TaWMo2Ru2Pt2 in Cmmm; RPA@r²SCAN; mixing enthalpy with respect to Pmmm WMoRuPt and Pmmm TaMoRuPt -6.541 meV per atom